methylated a-SiO2 (SiOCH model) with 2.8 Si-CH3 and 1.4 OH per nm², reaction [C4H9O3P]H* + Ru(EtCp)(dmpd) → [C4H9O3P]Ru(EtCp)* + Hdmpd (Ru(EtCp)(dmpd) = (2,4-dimethylpentadienyl)(ethylcyclopentadienyl)ruthenium) at a full inhibitor layer of butylphosphonic acid (bound by BuPO3H2 + OH* → PC4H10O3* + H2O; 0.7 per nm²), lateral cell area: 1.45 nm² by rev-vdW-DF2//r2SCAN+rVV10 (remark: not checked against measurements; one patch of a glass that a learned potential made; the slab may have a lower form; the top may be a constrained point on the way into the layer) => transition-state level, with the zero of energy at the separated reactants 0.88 eV